Calculated properties

formula; system; functional; remark; result
silanol-terminated SiO2 (α-cristobalite, (101) face) with 4.9 single ≡Si–OH sites per nm²; "surface O atom (bonded to H and Si, and to Hf of the adsorbate; level with the adsorbate-free surface's top heavy atom) beside the adsorbed product of the step O-HfCl3* + AcOH → O-HfCl2(OAc)* + HCl (earlier: HfCl4 binds at O-H and loses Cl as HCl), coverage 0.61 per nm²"; r2SCAN ΔSCF on r2SCAN+rVV10 geometries; "its lab check passed, but had no case like this; the product may have lower forms"; "O 1s BE (vs. E_vac of the adsorbate-free surface, one-point calibration to experiment) 539.53 eV; O 1s BE shift from the substrate signal 1.56 eV; O 1s CLS in the initial-state approximation, relative to the substrate peak 1.38 eV; final-state component of the O 1s CLS (referenced to the substrate line) 0.18 eV"
bare monoclinic HfO2(-111); "O atom (in ClOS; bonded to S, and to Hf of the surface) of reacted SOCl2 (split into ClOS (on Hf and O) and Cl (on Hf)), coverage 0.76 per nm²"; HSE06 ΔSCF on r2SCAN+rVV10 geometries; "its lab check passed, but had no case like this; other products may be lower"; "O 1s BE (vs. E_vac of the adsorbate-free surface, one-point calibration to experiment) 537.90 eV; O 1s BE shift from the substrate signal 2.41 eV"